Simulation summary

1. a-InGaZnO (In:Ga:Zn = 4:1:1), In atom (bonded to 6 O; 3.41 Å from the defect) at interstitial H (charge -1; as H on metal; nearest metals Zn at 1.7 Å, In at 2.3 Å, In at 2.4 Å, In at 2.5 Å and In at 3.0 Å): HSE06 on r2SCAN geometries (remark: such values missed their lab check, which had only other elements; a learned potential made the glass; usually not the lowest form at this charge; includes a lasting rearrangement of the glass) quadrupole coupling C_Q of ¹¹⁵In 232 MHz
2. c-Si, substitutional Ir atom (Ir_{Si}), charge 0, spin 1/2, about C3v symmetry, nucleus: Si with 4 Si at 2.35 to 2.36 Å, 5.86 Å from the atom with the most spin, mean of 3 alike: DD-PBE0 on HSE06 geometries (remark: the isotropic part lacks core polarization) isotropic ²⁹Si hyperfine coupling a -19.3 MHz, axial ²⁹Si hyperfine coupling b (A∥ = a + 2b) -3.24 MHz